Calculated properties

r2SCAN+rVV10 run on Pm6CoBr10 (P-1) finished: maximum atomic-sphere spin moment excluding 4f moments = 0.52 μB
r²SCAN run on TmCr₂Si₂ (I4/mmm) finished: maximum atomic-sphere spin moment excluding 4f moments = 2.78 μB